Simulation summary

compound; symmetry; case; method; remark; result
pair of neutral Be and Os atoms in vacuum; -; lowest electronic state found, relative to the separate atoms; scalar-relativistic Hartree-Fock; "not checked against measurements; lacks spin-orbit coupling, which matters here"; "interaction energy ΔE_int at 1.3 Å 10.38 eV; interaction energy ΔE_int at 1.4 Å 6.430 eV; interaction energy ΔE_int at 1.5 Å 3.896 eV; interaction energy ΔE_int at 1.6 Å 2.297 eV; interaction energy ΔE_int at 1.8 Å 0.461 eV"
Co(0001) with 1.2 Br per nm² on its terrace; -; etch step *Co + *Br → CoBr(g) (the Co is an adatom, and takes Br from the terrace), 0.84 nm² cell; RPBE//r²SCAN+rVV10; not checked against measurements; ΔE‡ 0.25 eV
Hf2CuSb3; P-4m2; r2SCAN structure; HSE06 + Boltzmann transport with a constant mean free path; "the same calculation in r2SCAN missed its lab check; so anisotropic that a polycrystal's value can lie far from the mean"; "apparent carrier concentration from the magnitude of the mean Hall coefficient at 295 K 2.02 ×10²² cm⁻³; carrier Hall mobility normalised to a mean free path of 1 nm at 295 K 1.46 cm² V⁻¹ s⁻¹"
low-density non-crystalline InGaZnO4 (mass density 5.24 g/cm³); -; "O atom (bonded to 2 Ga and 1 Zn; 2.96 Å from the defect) at an O vacancy (charge 0; the missing O was bonded to 2 Ga and 2 Zn; nearest metals Ga at 1.5 Å, Ga at 1.6 Å, Zn at 2.5 Å, Zn at 3.3 Å and Zn at 3.6 Å)"; HSE06 on r²SCAN geometries; "such values missed their lab check; a learned potential made the glass"; nuclear quadrupole coupling constant C_Q of ¹⁷O 5.47 MHz
tetragonal GeSi3; P-4m2, #115; sulfur atom occupying a germanium lattice site, an ordered alloy; r²SCAN with HSE06 band edges; this method missed its lab check on levels; "zero-phonon transition energy for electron capture by the q = +2 defect 0.56 eV; reorganisation energy λ for electron capture by a centre of charge +2 0.06 eV; 300 K emission peak width (FWHM) for capture of a CBM electron by the +2 charge state 0.13 eV"
(111)-oriented TiN with O on every N site of the next growth layer and H attached to one of every three such O atoms; -; "surface Ti atom (bonded to 3 O, and to O of the adsorbate; 0.6 Å above the adsorbate-free surface's top heavy atom) beside reacted O3 (split into O (on Ti) and O2 (on Ti)), coverage 1.08 per nm²"; RPBE ΔSCF on r²SCAN+rVV10 geometries; "its lab check passed, but had no case like this; an idealized termination; other products may be lower"; XPS chemical shift of Ti 2p3/2 from the substrate component 1.26 eV
Si(001)-(2×1)-H surface; -; reaction H* + H* → H2(g) (recombinative desorption) at the two atoms of one dimer (Si-H and Si-H), 2.36 nm² cell; transition-state theory on RPBE//r²SCAN+rVV10; r2SCAN+rVV10 missed its lab check on barriers; "log10 of the rate coefficient for crossing the barrier, in s⁻¹, at 400 °C -5.1; log10 of the rate coefficient for crossing the barrier, in s⁻¹, at 600 °C -0.8; log10 of the rate coefficient for crossing the barrier, in s⁻¹, at 800 °C 1.8; log10 of the rate coefficient for crossing the barrier, in s⁻¹, at 1000 °C 3.7"
pristine m-HfO2(001); -; ordered monolayer of the thiol C12H26S (R-SH → RS* + H*, R = dodecyl, H* on a surface anion), 2.53 molecules per nm², 2 per cell; rev-vdW-DF2; "this kind of calculation missed its lab check; such changes were mostly too negative; includes a rearrangement of the surface"; Φ_coated − Φ_uncoated (step in E_vac at zero band bending) -0.76 eV
freestanding (110)-oriented Hf0.5Zr0.5O2 thin film 8 cation layers thick, cut from the ferroelectric orthorhombic Pca2_1 phase; -; polar axis c, Hf and Zr in alternate planes, with 2 × (O replaced by 2 F) on each face per 37 Å² cell; r²SCAN+rVV10; not checked against measurements; "surface stress component parallel to the 5.06 Å lattice vector (positive = tensile) -1.07 N/m; surface stress perpendicular to the 5.06 Å cell edge (tensile positive) -0.99 N/m; magnitude of the surface shear stress along the 5.06 Å cell edge 0.00 N/m"
Si36N22C28H54 model of a-SiCN:H at 39 at% H; -; one Cl2 molecule, at one cell's lowest site, centred 2.69 Å from the nearest atom of the undisturbed glass, closest contact Cl to H 2.37 Å, at rest; r²SCAN+rVV10; "the glass is a bond-switching model; for the intact gas, which may also react with the glass"; "Bader charge q_mol of the molecule -0.07 e; intramolecular bond distance 1.998 Å; max. atomic displ. (host atoms) 0.29 Å; ΔE_strain of the amorphous host 0.07 eV"
Mo; Im-3m; in compression along [111], other stresses relaxed; r²SCAN; past the first instability in r2SCAN; "length of the most stretched Mo–Mo bond at 12% compressive strain 2.799 Å; length of the most stretched Mo–Mo bond at 14% compressive strain 2.815 Å; length of the most stretched Mo–Mo bond at 16% compressive strain 2.832 Å; length of the most stretched Mo–Mo bond at 18% compressive strain 2.856 Å; length of the most stretched Mo–Mo bond at 20% compressive strain 2.884 Å; length of the most stretched Mo–Mo bond at 22% compressive strain 2.907 Å"
β-gallium oxide; -; hydrogen interstitial complexed with a carbon atom occupying an oxygen lattice site, charge -1, on the O site with 3 Ga at 1.84 to 1.94 Å, atom: Ga with 1 C at 1.94 Å and 5 O at 1.97 to 2.19 Å, 1.9 Å from the defect; HSE06 ΔSCF on r²SCAN geometries; such values missed their lab check, which had only other elements; "Ga 2p BE shift referenced to the same crystallographic site in the pristine host -1.05 eV; Ga 2p binding energy minus its site-averaged value in the defect-free lattice -1.09 eV"
silanol-terminated SiO2 (α-cristobalite, (101) face) with 4.9 single ≡Si–OH sites per nm²; -; "P atom (in F4P; bonded to 4 F, and to O of the surface) of reacted PF5 (split into F4HOP (with OH from the slab, with no bond to the surface) and F (on Si)), coverage 0.61 per nm²"; HSE06 ΔSCF on r²SCAN+rVV10 geometries; "its lab check passed, but had no case like this; other products may be lower"; P 2p3/2 core-level binding energy (CLBE, from the surface's pre-adsorption vacuum level, aligned to one measured peak) 142.68 eV
monoclinic Al7BN8; Cm, #8; sodium atom occupying a boron lattice site, an ordered alloy; DD-RSH-CAM; -; "(+/0) donor level above the valence band 1.18 eV; (+/0) donor level below the conduction band 4.73 eV; (0/-) acceptor level above the valence band 1.49 eV; (0/-) acceptor level below the conduction band 4.43 eV; (-/2-) double acceptor level above the valence band 1.92 eV; (-/2-) double acceptor level below the conduction band 3.99 eV"
SiF3CH3 on Si-terminated tetragonal MoSi2(112); -; -; detailed balance with unit sticking on optB88-vdW//rev-vdW-DF2; the same calculation in rev-vdW-DF2 missed its lab check on binding energies; "log10 of the thermal desorption rate constant k_des in s⁻¹ at 200 °C 12.0; log10 of the thermal desorption rate constant k_des in s⁻¹ at 300 °C 12.5; log10 of the thermal desorption rate constant k_des in s⁻¹ at 400 °C 12.8"
polar Pca2₁ phase of ZrO2 with 6.25 cat.% Y and compensating vacancies on 1.56% of O sites; -; clamped to the polar phase's (111) plane at -3% biaxial strain, in its own lowest orientation, one quasi-random Zr30Y2O63 cell; r²SCAN; not checked against measurements; energy relative to the polar orthorhombic Pca2_1 film -1.3 meV per formula unit
a-Al2O3 (7.2 OH/nm²); -; reaction O-H* + HfCp(OMe)3 → O-Hf(OMe)3* + CpH (HfCp(OMe)3 = (cyclopentadienyl)trimethoxohafnium), 1.11 nm² cell, gas at 10 Pa; transition-state theory on r²SCAN+rVV10; "this method missed its lab check on sticking probabilities; a higher saddle may lie on the way; a lower path may exist; crowded by its periodic images; one patch of a glass that a learned potential made; other bonds change too; the slab has a lower form; with estimated vibrations"; "log10 A (s⁻¹), reaction from the adsorbed state, 250 °C 13.1; log k (base 10, k in s⁻¹) for the surface reaction from the adsorbed state at 250 °C 3.1"
gaseous ZrCpH3; -; name: (cyclopentadienyl)trihydridozirconium; ωB97X-D3(BJ); -; largest ∠H–Zr–H 112 deg
rutile TiO2 with 1 Ce for Ti in 8 formula units; -; stress-free, space group Cm, the ideal rutile cell's axes a ≤ b; r²SCAN+rVV10; "not checked against measurements; its symmetry isn't settled"; "lattice parameter a 4.676 Å; lattice constant b 4.676 Å; c 3.041 Å; formula-unit volume 33.23 Å3; maximum lattice angle deviation from 90° 2.1 deg"
RhAl; Pm-3m; B trapped at a vacancy of Al, B next to 4 Rh and 1 Al; PBEsol on rescaled r²SCAN geometries; not checked against measurements; "vacancy trapping energy of interstitial boron neglecting zero-point energy (positive when trapping is favorable) 3.01 eV; Eb(B–vacancy) for interstitial B (positive = bound, incl. r²SCAN ZPE) 3.07 eV"
CCH2CH2CCCH2CHC* dissociation into CCH2CH2C* and CCH2CHC* on O-precovered Ir(211) (3.7 O/nm²); -; 1.09 nm² cell; RPBE//rev-vdW-DF2; "not checked against measurements; the layer rearranges into a higher form than its reference, and a lower one may exist"; reaction energy with each species adsorbed separately -0.10 eV
B2 AlOs; -; r2SCAN structure; HSE06 + Boltzmann transport with a constant mean free path; the same calculation in r2SCAN missed its lab check; ordinary RH (295 K, B → 0) 1.36 ×10⁻¹⁰ m³/C
MgO; Fm-3m; N on O's site next to a vacancy of Mg, charge -2, spin 1/2, about C4v symmetry, nucleus: Mg with 5 O at 2.07 to 2.11 Å and 1 N at 2.10 Å, 2.1 Å from the atom with the most spin; DD-PBE0 on HSE06 geometries; the isotropic part lacks core polarization; "A_iso(²⁵Mg) -17.9 MHz; ²⁵Mg axial hyperfine parameter b (A∥ = a + 2b) -2.84 MHz"
4H-silicon carbide; -; lanthanum atom occupying a silicon lattice site, 4H polytype, quasi-cubic (k) Si site, charge -1, no free-carrier scattering, 1e20 defects/cm³, averaged over directions; r²SCAN + T-matrix and Boltzmann transport; "this method missed its lab check on dopants that give free carriers; the defect's scattering is probably a little low"; "200 K lattice thermal conductivity 173 W/m-K; 400 K lattice thermal conductivity 105 W/m-K; 600 K lattice thermal conductivity 78.2 W/m-K"